Within r2SCAN on HSE06 geometries, C on O's site next to Ti on Zr's site in monoclinic ZrO2 (P21/c) (charge +1, spin 1/2, on the O site with 3 Zr at a mean 2.09 Å, about C1 symmetry, nucleus: Zr with 7 O at 2.03 to 2.38 Å, 3.16 Å from the atom with the most spin) (remark: hardly checked against measurements for such a metal; this charge is never the stable one; the isotropic part lacks core polarization; in a test radical the isotropic part was over 25% off the all-electron value) is found to have an anisotropic component (A∥ − A_iso)/2 of the ⁹¹Zr hyperfine tensor of -2.33 MHz.